Calculated properties

When gaseous P(OEt) (name: ethoxophosphorus) is calculated with binary-encounter-Bethe (BEB) theory on Hartree-Fock orbitals with an ωB97M-V threshold (remark: this method missed its lab check), the peak total electron-impact ionisation cross-section is 10.0 Å².
When the Be_Al–Be_Al complex in Al1 N1 (in its lowest form at each charge) is calculated with DD-r2SCAN (remark: the pair may not be bound; not checked against measurements), the lowest principal value of the defect elastic dipole, q = -2, Fermi energy at the valence-band maximum (expansion positive) is -21.6 eV, the intermediate principal value of the elastic dipole tensor (positive = expansive) for charge state -2, Fermi level at the VBM is -2.5 eV and the largest principal value of the elastic dipole tensor in charge state -2 with the Fermi level at the VBM (positive for lattice expansion) is -1.6 eV.
When polar Pca2₁ ZrO2 with cation-site fractions of 3.12% Ca and 3.12% W (stress-free, one quasi-random Zr30CaWO64 cell, single domain, axis 1 the long one and 3 along the polarization as counted from fluorite) is calculated with r2SCAN+rVV10 (remark: not checked against measurements), the e33 is -1.76 C/m2, the e31 is -2.07 C/m2, the e32 is -1.96 C/m2, the e15 is -0.29 C/m2 and the e24 is 0.74 C/m2.
We ran rev-vdW-DF2 on the reaction Rh(cyclo[CCH2CH2CHCHCH2CH2CH])(acac)* → Rh(acac)* + cyclo[CCH2CH2CHCHCH2CH2CH]* on Rh(211) (acac: acetylacetonate) (remark: this method missed its lab check; an adsorbate's ring lies on the surface, and has nearly left its metal) and found that its activation energy (Ea) relative to the adsorbed reactant state is 0.07 eV.
When Si2H6(a) → SiH3SiH2(a) + H(a) on Si-terminated TaSi2(10-12) predosed to a coverage of 6.5 I atoms/nm² (1.53 nm² cell) is calculated with r2SCAN+rVV10//rev-vdW-DF2 (remark: the same calculation in rev-vdW-DF2 missed its lab check on clean surfaces' barriers; the surface itself rearranges; an adsorbed state may be short-lived; the layer rearranges into a higher form than its reference, and a lower one may exist; the search may have missed a lower arrangement of the layer), the activation energy (Ea) relative to the adsorbed reactant state is 1.30 eV and the reverse Ea relative to isolated adsorbed products is 0.36 eV.
We ran r2SCAN+rVV10 on the band of the Mo-O stretch of O bonded to Mo (the lower in wavenumber of 2 such; one mode per cell) at the reacting site after the step O-H* + O-MoO2Cl* → (O)2MoO2* + HCl (earlier: MoO2Cl2 binds at O-H and loses Cl as HCl) on amorphous InGaZnO4 with a surface OH density of 6.9 nm⁻² (1.2 nm² cell) (remark: not checked against measurements; one small patch, and a learned potential made the glass; the product may have lower forms) and found that its IR intensity per cell with the field normal to the surface is 88 km/mol.
We ran r2SCAN meta-GGA on an O atom (bonded to 3 In and 1 Zn; 3.41 Å from the defect) at an O vacancy holding one H (charge +1; as H on metal; the missing O was bonded to 4 Zn; nearest metals Zn at 1.9 Å, Zn at 1.9 Å, Zn at 2.0 Å, Zn at 2.5 Å and Zn at 3.5 Å) in amorphous In-Zn mixed oxide with a molar In-to-Zn ratio of 1:2 (remark: such values missed their lab check; a learned potential made the glass; the sign means little, as η is near 1) and found that its ¹⁷O quadrupole coupling C_Q (eQV_zz/h) is -1.74 MHz and its EFG tensor asymmetry is 0.91.
When the reaction Ga* + 3 F* + NH3(g) → Ga vacancy + GaF2(NH2)(g) + HF(g) at a top Ga atom (originally bonded to 3 F and 2 O) on fluorinated (010)-oriented beta-phase Ga2O3, fluorine areal density 11.6×10¹⁴ cm⁻² (1.37 nm² cell) is calculated with RPBE//r2SCAN+rVV10 (remark: r2SCAN+rVV10 missed its lab check on which materials etch; the surface is metastable, as it has a lower form), the energy of the overall reaction per atom removed is 2.49 eV.
We ran HSE06 hybrid DFT on the N_O–Cl_O complex in alpha-Al2O3 (in its lowest form at each charge) (remark: its two charges lie on unlike sites or axes; not checked against measurements) and found that its (0/+) donor level above the valence band is 2.63 eV, its pressure coefficient of the energy separation from the VBM up to the (+1/0) level is 1 meV/GPa and its pressure coefficient of the (+1/0) transition level relative to the conduction band, as depth below the CBM is 50 meV/GPa.
When an O atom (bonded to 1 In and 3 Zn at 1.91 to 2.18 Å) in amorphous In-Zn mixed oxide with a molar In-to-Zn ratio of 1:5 (defect-free, quenched sample 4) is calculated with r2SCAN with semicore states (remark: such values missed their lab check; a learned potential made the glass), the ¹⁷O quadrupole coupling C_Q (eQV_zz/h) is 2.06 MHz.
We ran r2SCAN+rVV10//rev-vdW-DF2 on the reaction Mo(C6H6)2(gas) + 4 SiHCl3(gas) ⟶ MoSi2(solid) + 2 C6H6(gas) + 2 SiCl4(gas) + 4 HCl(gas) (remark: this method missed its lab check, putting depositions too far uphill) and found that its electronic energy change of the reaction, ΔE is 0.20 eV.
When the gas-phase oxidative addition Ru(CH3)Cp(CO) + H2O → RuH(CH3)Cp(OH)(CO) is calculated with transition-state theory with Eckart tunneling on ωB97M-V//ωB97X-D3(BJ) (remark: this method missed its lab check on rates; may be far slower at low pressure), the log10 of the high-pressure-limit rate constant (cm³ molecule⁻¹ s⁻¹) at 100 °C is -21.0, the log10 of the high-pressure-limit rate constant (cm³ molecule⁻¹ s⁻¹) at 200 °C is -19.5, the log10 of the high-pressure-limit rate constant (cm³ molecule⁻¹ s⁻¹) at 300 °C is -18.5 and the log10 of the high-pressure-limit rate constant (cm³ molecule⁻¹ s⁻¹) at 400 °C is -17.8.
When antipolar orthorhombic Pbca Hf0.5Zr0.5O2 with a barium cation fraction of 3.12% and a compensating oxygen-vacancy concentration of 1.56% of O sites (clamped to the polar phase's (001) plane at +2% biaxial strain, in its own lowest orientation, one quasi-random Zr16Hf15BaO63 cell) is calculated with r2SCAN+rVV10, the Ba effective coordination number is 7.4, the mean bond length at Ba sites is 2.648 angstrom, the Hf effective coordination number is 6.6, the mean bond length at Hf sites is 2.139 angstrom, the Zr effective coordination number is 6.6 and the mean bond length at Zr sites is 2.157 angstrom.
When CoSi (P213) (B20 structure, in tension along [100], other stresses relaxed) is calculated with r2SCAN meta-GGA, the ε_trans (⊥ load, ⊥ [010]) at ε_axial = +15% is -2.9 %, the ε_trans (⊥ load, ⊥ [010]) at ε_axial = +17.5% is -3.3 %, the ε_trans (⊥ load, ⊥ [010]) at ε_axial = +20% is -3.6 %, the ε_trans (⊥ load, ⊥ [010]) at ε_axial = +22.5% is -4.0 %, the ε_trans (⊥ load, ⊥ [010]) at ε_axial = +25% is -4.5 % and the ε_trans (⊥ load, ⊥ [010]) at ε_axial = +27.5% is -5.0 %.
We ran r2SCAN meta-GGA on a Zn atom (bonded to 3 O; to 4 O without the defect; 2.74 Å from the defect) at interstitial H (charge -1; as a hydroxyl; nearest metals Zn at 2.4 Å, Zn at 2.7 Å, Zn at 2.7 Å, In at 2.8 Å and In at 2.9 Å) in amorphous In-Zn mixed oxide with a molar In-to-Zn ratio of 2:1 (remark: not checked against measurements; a learned potential made the glass; it may ionize in a larger cell; metals trap two of the electrons, and in HSE06 such forms are almost never as stable as charge +1; includes a lasting rearrangement of the glass; without the cell's charged background, about 0.2 eV higher per unit of positive charge; with the core hole its sign may differ) and found that its initial-state ΔBE(Zn 1s) vs. the Zn mean in the defect-free film is 0.99 eV and its change in the atom's initial-state Zn 1s binding energy on introducing the defect is 1.02 eV.
We ran r2SCAN ΔSCF on r2SCAN+rVV10 geometries on a C atom (bonded to H, N and C; one of 2 alike) of intact adsorbed pyridine on fluorinated m-HfO2(001) with 7.6 bridging F/nm² (coverage 0.95 per nm²) (remark: not checked against measurements; one of several forms of this termination; the surface is metastable, as it has a lower form) and found that its C 1s core-level shift relative to C bound to H, N and C in pyridine vapour is 0.39 eV, its initial-state part of the C 1s shift (relative to C bonded to H, N and C in gaseous pyridine) is 1.56 eV and its final-state (screening) part of the C 1s shift (relative to C bonded to H, N and C in gaseous pyridine) is -1.17 eV.